Computed values

Formula, Space group, Case, Functional, Remark, Result
LaScAsTe, R3m, -, LAK, -, density of states within about 0.2 eV of the Fermi level 0.684 states/eV per atom; mean Fermi velocity 2.840 10⁵ m/s
Ba2In3Sn intermetallic, Cm, at the lattice parameters of Sr2In3Sn, AM05, -, density of states within about 0.2 eV of the Fermi level 0.449 states/eV per atom
magnesium scandium carbide MgSc2C, R-3m, at the lattice parameters of MgSc2O, vdW-DF, -, density of states within about 0.2 eV of the Fermi level 0.761 states/eV per atom; mean Fermi velocity 2.342 10⁵ m/s
Ru2GeAl, P4/mmm, -, DFT-LDA, -, density of states within about 0.2 eV of the Fermi level 0.482 states/eV per atom; mean Fermi velocity 4.883 10⁵ m/s
Au4Al3 intermetallic, I4/mmm, shear strain of +3.6% between the [110] and [001] directions, TASK, -, density of states within about 0.2 eV of the Fermi level 0.128 states/eV per atom
InGa4As2Sb3, R3m, -, DFT (PBEsol), -, density of states within about 0.2 eV of the Fermi level 0.031 states/eV per atom; shear modulus (Hill average) 30.87 GPa; Young's modulus (Hill average) 78.01 GPa; elastic constant C11 100.4 GPa; elastic constant C12 35.22 GPa; elastic constant C13 28.26 GPa
SnIn2Se4, R-3m, -, rVV10, -, density of states within about 0.2 eV of the Fermi level 0.102 states/eV per atom; shear modulus (Hill average) 13.95 GPa; Young's modulus (Hill average) 37.44 GPa; elastic constant C11 74.29 GPa; elastic constant C12 38.16 GPa; elastic constant C13 25.18 GPa
TiNb2Mo3, Cmm2, +2.4% biaxial strain in the (100) plane, r2SCAN meta-GGA, -, "density of states within about 0.2 eV of the Fermi level 1.029 states/eV per atom; energy relative to the unstrained cell 18.94 meV/atom; mean in-plane stress, positive in tension 7.112 GPa"
aluminum niobium carbide AlNb2C2, Immm, at the lattice parameters of ZrNb2C2, HSE06 hybrid DFT, -, density of states within about 0.2 eV of the Fermi level 0.392 states/eV per atom
AgCu2I4, P-42m, -1.2% biaxial strain in the (001) plane, DFT (PBEsol), "doubtful: the average over energy may be far from the value at the Fermi level itself, and can even change the other way", density of states within about 0.2 eV of the Fermi level 0.698 states/eV per atom
Mg3Ca intermetallic, Fm-3m, -, MS-B86bl, "doubtful: the k-mesh, or the interpolation on it, may be too coarse", density of states within about 0.2 eV of the Fermi level 0.566 states/eV per atom; mean Fermi velocity 6.723 10⁵ m/s
SnGe2Se6, C2/m, -, optB88-vdW, -, density of states within about 0.2 eV of the Fermi level 0.457 states/eV per atom
MgScCu2 intermetallic, P63/mmc, at the lattice parameters of MgLaCu2, SG4, -, density of states within about 0.2 eV of the Fermi level 0.858 states/eV per atom
titanium ruthenium silicide Ti2RuSi2, Immm, -, TM, -, density of states within about 0.2 eV of the Fermi level 0.650 states/eV per atom
NbW, Fd-3m, -, r²SCAN+D3(BJ), -, "density of states within about 0.2 eV of the Fermi level 0.629 states/eV per atom; mean Fermi velocity 7.497 10⁵ m/s; Drude plasma energy (mean over directions) 8.101 eV; resistivity times mean free path, ρλ (mean over directions) 6.772 10⁻¹⁶ Ω m²; energy relative to the Cmmm structure -21.38 meV/atom"
Y4NiCu3 intermetallic, P4/mmm, -, optB86b-vdW, -, density of states within about 0.2 eV of the Fermi level 0.700 states/eV per atom
Tl4SbBi3, P-43m, -, r2SCAN meta-GGA, -, density of states within about 0.2 eV of the Fermi level 0.156 states/eV per atom
BaGeP, P-6m2, -, r2SCAN meta-GGA, -, "density of states within about 0.2 eV of the Fermi level 0.416 states/eV per atom; mean Fermi velocity 6.856 10⁵ m/s; Drude plasma energy (mean over directions) 4.784 eV; Drude plasma energy (in the basal plane) 5.405 eV; Drude plasma energy (along c) 3.198 eV; resistivity times mean free path, ρλ (mean over directions) 16.97 10⁻¹⁶ Ω m²"
SrMgAg5 intermetallic, I-4m2, uniaxial [001] strain of +0.75%, optB88-vdW, -, density of states within about 0.2 eV of the Fermi level 0.381 states/eV per atom
hafnium nickel silicide HfNi2Si2, I4/mmm, -, WC, -, density of states within about 0.2 eV of the Fermi level 0.524 states/eV per atom
Mg2Hf2AsP3, Pm, -, MN12-L, -, density of states within about 0.2 eV of the Fermi level 0.107 states/eV per atom
SrMg2Ag3 intermetallic, P6/mmm, -, HSEsol, -, density of states within about 0.2 eV of the Fermi level 0.338 states/eV per atom
NbPd4 intermetallic, I4/m, -, r2SCAN meta-GGA, -, density of states within about 0.2 eV of the Fermi level 0.708 states/eV per atom
TaPt intermetallic, P4/nmm, -, SCAN, -, density of states within about 0.2 eV of the Fermi level 0.442 states/eV per atom; mean Fermi velocity 5.563 10⁵ m/s
TiMo6 intermetallic, R-3m, -, HSE06 hybrid DFT, -, density of states within about 0.2 eV of the Fermi level 0.410 states/eV per atom
MgIrGa, I4mm, -1% biaxial strain in the (001) plane, rSCAN, -, density of states within about 0.2 eV of the Fermi level 0.323 states/eV per atom; mean Fermi velocity 3.317 10⁵ m/s
scandium dioxide, P-1, uniaxial [001] strain of +3%, r2SCAN meta-GGA, -, "density of states within about 0.2 eV of the Fermi level 0.307 states/eV per atom; energy relative to the unstrained cell 4.097 meV/atom; uniaxial stress, positive in tension 3.966 GPa"
SrCo2Pb2 intermetallic, I4/mmm, at the lattice parameters of SrCo2Sn2, r²SCAN-L, -, density of states within about 0.2 eV of the Fermi level 0.648 states/eV per atom
titanium zirconium germanide TiZrGe, I4/mmm, -, r²SCAN-L, -, density of states within about 0.2 eV of the Fermi level 0.699 states/eV per atom
ZrV4Hf, F-43m, -, GAM, -, density of states within about 0.2 eV of the Fermi level 2.776 states/eV per atom
D019 Ti3In, P63/mmc, -, LDA (VWN), -, density of states within about 0.2 eV of the Fermi level 1.049 states/eV per atom
Na2RuBr6, R-3, -, rVV10, -, density of states within about 0.2 eV of the Fermi level 0.592 states/eV per atom; spin polarisation near the Fermi level -99.70 %; shear modulus (Hill average) 8.82 GPa; Young's modulus (Hill average) 23.08 GPa; elastic constant C11 34.81 GPa; elastic constant C12 15.94 GPa